Ga6Al2Se5S3 (P3m1) was studied in SOGGA (remark: doubtful: it includes the strain energy of another functional's geometry), where its ΔE_f equals -0.6 eV per atom.

Pb2HfSnO6 (lead hafnium tin oxide) (Fm-3m) was studied in MS1 (remark: doubtful: it includes the strain energy of another functional's geometry), where its ΔE_f equals -2.0 eV per atom.

intermetallic Mn3Zn (R-3m) was studied in PET-OMat-S (machine-learned potential), where its ΔE_f equals 0.1 eV per atom.

Within HSE06 hybrid DFT, BaZrSn2O6 (barium zirconium tin oxide) (P4mm) (remark: doubtful: it includes the strain energy of another functional's geometry) is found to have a ΔE_f of -2.4 eV per atom.

intermetallic Co2Ir4GaAl (P4/mmm) was studied in DFT (PBEsol), where its ΔE_f equals -0.2 eV per atom.

ψ-Au3In2 was studied in r²SCAN-L, where its ΔE_f equals -0.2 eV per atom.

Ag3Cu2NiSb2 (silver copper nickel antimonide) (R3m) was studied in SevenNet-l3i5 (machine-learned potential), where its ΔE_f equals 0.1 eV per atom.

Within DFT (PBEsol), Ti3VCo4 (P4/mmm) is found to have a ΔE_f of -0.3 eV per atom.

Within vdW-DF2, MnNi15 (Pm-3m) is found to have a ΔE_f of 0.1 eV per atom.

Within BEEF-vdW, LaLuK2F8 (lanthanum lutetium potassium fluoride) (P4/mmm) (remark: doubtful: it includes the strain energy of another functional's geometry) is found to have a ΔE_f of -3.8 eV per atom.

Within DFT (PBEsol), InAl2BN4 (P2/m) is found to have a ΔE_f of -0.3 eV per atom.

Within PET-MAD-S 1.6 (machine-learned potential), MgPbSeTe (Pmm2) is found to have a ΔE_f of -0.8 eV per atom.

Y4SnGeSe2 (P2/m) was studied in LAK, where its ΔE_f equals -1.4 eV per atom.

intermetallic RuCo4Ag3 (Pmmm) was studied in MACE-MPA-0 (machine-learned potential), where its ΔE_f equals 0.5 eV per atom.

SnGe2SiO8 (Cmmm) was studied in LAK (remark: doubtful: it includes the strain energy of another functional's geometry), where its ΔE_f equals -2.1 eV per atom.

Within r2SCAN meta-GGA, Mo2TiZr2N5 (R3m) is found to have a ΔE_f of -1.3 eV per atom.

Within r2SCAN meta-GGA, intermetallic Mg2AgAu3Cd10 (Cm) is found to have a ΔE_f of -0.2 eV per atom.

MgHg3Se4 (magnesium mercury selenide) (C2/m) was studied in SG4, where its ΔE_f equals -0.3 eV per atom.

La5Pb2O12 (lanthanum lead oxide) (C2/m) was studied in HSE06 hybrid DFT, where its ΔE_f equals -2.5 eV per atom.

M-type GdTaO4 was studied in r2SCAN meta-GGA, where its ΔE_f equals -3.5 eV per atom.

CaLaLiSSe2 (Cmcm) was studied in DFT (PBEsol), where its ΔE_f equals -1.8 eV per atom.

Within vdW-DF-cx, intermetallic Nb2PtAg3 (Pmm2) (remark: doubtful: it includes the strain energy of another functional's geometry) is found to have a ΔE_f of 0.0 eV per atom.

CdLi4As2 (R-3m) was studied in HSE06 hybrid DFT (remark: doubtful: it includes the strain energy of another functional's geometry), where its ΔE_f equals -0.6 eV per atom.

In5Al3As4Sb4 (R3m) was studied in DFT-LDA, where its ΔE_f equals -0.2 eV per atom.